Calculated properties

When the (110) surface of TaWSi4 in P4/mmm (11.4 Å film) is calculated with r²SCAN+SOC, the average DOS within approximately ±0.2 eV of the Fermi level is 0.503 states/eV per atom. We ran PBEsol on Ge$_5$Te$_6$ in C2/m and found that its computed energy band gap is 0.00 eV.